First-principles data

orthorhombic Sr4O2TeSe (Amm2)
functional: GAM
calculated bandgap energy: 1.35 eV

tetragonal LaIr2Al2 (P4/nmm), (100) face, 8.5-Å-thick slab
functional: HSE06 hybrid DFT
calculated bandgap energy: 0.00 eV

IrRhZnGa (F-43m), (110) surface, 8.5 Å film
functional: HSE06 hybrid DFT
calculated bandgap energy: 0.00 eV

tetragonal Ru2CuAl (P4/mmm)
functional: WC
calculated bandgap energy: 0.00 eV

tetragonal PtAu4 (I4/m)
functional: r2SCAN meta-GGA
calculated bandgap energy: 0.00 eV

tetragonal LaPdGe2Si (I4mm), (100) face, 6.7-Å-thick slab
functional: HSE06 hybrid DFT
calculated bandgap energy: 0.00 eV

monoclinic FeF2 (C2/m), (110) face, 12.0-Å-thick slab
functional: HSE06 hybrid DFT
remark: not the ground state
calculated bandgap energy: 2.83 eV

monoclinic In8Se5S3 (Cm)
functional: evGW0@PBEsol
calculated bandgap energy: 1.34 eV

triclinic La3CoC4 (P-1)
functional: WC
calculated bandgap energy: 0.00 eV

orthorhombic Sc2Mn2FeCo3C2 (Fmmm)
functional: HSE12
calculated bandgap energy: 0.00 eV

MgTe (R-3m), sheet, 4 layers
functional: DFT-LDA
calculated bandgap energy: 2.23 eV
observed: bulk MgTe (phase not stated): band gap = 3.5 eV (approximate)

tetragonal ScMn2Al5 (I4/mmm), (100) face, 7.8-Å-thick slab
functional: DFT (PBEsol)
calculated bandgap energy: 0.00 eV